Calculated properties

formula & space group & system & functional & remark & surface energy [J/m²] \\
\hline
(100)-oriented tetragonal As2 Co1 K1 Mn1 surface & I$\bar{4}$m2 & d$_{slab}$ = 3.8 Å & DFT-PBEsol & - & 1.02 \\
TaNb2N3 & P-62m & (10-10) surface, 13.4 Å film & DFT-PBEsol & doubtful: it includes the strain energy of another functional's geometry & 2.91 \\